Calculated properties

## Au4In3Sb3 (P3m1), (11-20) surface, 9.1 Å film
BEEF-vdW results
remark: doubtful: it includes the strain energy of another functional's geometry
surface energy γ: 0.4 J/m^2

## UV2O6 (P-31m), (11-20) surface, 7.4 Å film
PET-OMat-S (machine-learned potential) results
surface energy γ: 1.0 J/m^2

## (0001) Ag₃Sc₂Mg₂ surface (R3̄m), 21.3 Å film
vdW-DF results
remark: doubtful: it includes the strain energy of another functional's geometry
surface energy γ: 0.7 J/m^2

## (110) CaPSe₃ surface (P2₁/c), 9.0 Å film
DFT-PBEsol results
surface energy γ: 0.5 J/m^2